{"compound": "HfZrO4", "space_group": "Pc, #7", "system": "oxygen interstitial (O_i), polar orthorhombic phase, Hf and Zr in alternate (001) planes, charge -2, C1 symmetry", "method": "RPBE at r2SCAN's lattice", "mean separation of the defect's oxygen atom from 2 neighbouring zirconium atoms [Å]": 2.092}